We ran r²SCAN on Pd5Se4 (P21/c) and found that its mean ε2 of the transitions between bands from 800 to 2500 nm is 43.2, its mean absorption of a small sphere in water from 700 to 1350 nm is 5.2 μm² per μm³ and its mean absorption of a small sphere in water from 400 to 700 nm is 24.5 μm² per μm³. When As2Se (P-3m1) is calculated with r2SCAN+D4, the mean ε2 of the transitions between bands from 800 to 2500 nm is 14.5.